{"compound": "gaseous TiCl4(NMe3)", "system": "name: tetrachloro(trimethylamine)titanium", "method": "ωB97M-V without VV10//ωB97X-D3(BJ)", "remark": "not checked against measurements", "static isotropic electronic polarizability α_iso [Å³]": 21.1}
{"compound": "SiO₂ (amorphous, surface OH: 4.1 nm⁻²)", "system": "band of the bend of OH bonded to Si (mixed with the motion of the slab's own bonds; Si-O stretch of OH bonded to Si; the 2nd highest in wavenumber of 3 such; one mode per cell) at the reacting site before the step O-H* + Si(nPr)(OMe)3 → O-Si(nPr)(OMe)2* + MeOH, A_cell = 1.5 nm²", "method": "r2SCAN+rVV10", "remark": "not checked against measurements; one small patch, and a learned potential made the glass; less sure, as it couples to atoms that were held", "integrated IR absorption intensity per cell, polarised along the surface normal [km/mol]": 67}
{"compound": "non-crystalline In–Ga–Zn oxide with [In]:[Ga]:[Zn] = 3:1:1", "system": "O atom (bonded to 3 In and 1 Zn; 3.23 Å from the defect) at an O vacancy holding two H (charge 0; as two H on metals; the missing O was bonded to 3 In and 1 Ga; nearest metals Ga at 1.8 Å, In at 2.3 Å, In at 2.7 Å, In at 2.7 Å and In at 3.4 Å)", "method": "r²SCAN", "remark": "not checked against measurements; a learned potential made the glass; with the core hole its sign may differ", "initial-state O 1s core-level binding energy shift relative to the O average in the defect-free film [eV]": -0.25, "initial-state O 1s core-level shift (CLS) from the same atom's binding energy in the pristine structure [eV]": 0.06}
{"compound": "rhombohedral InSe", "system": "germanium on the selenium site, lattice site of multiplicity 3 and Wyckoff letter a, bonded to 3 In, bond lengths averaging 2.65 Å", "method": "DD-RSH-CAM", "remark": "a charge may not be stable", "transition level ε(−/2−) measured from the VBM [eV]": 1.24, "transition level ε(−/2−) measured down from the CBM [eV]": 0.21}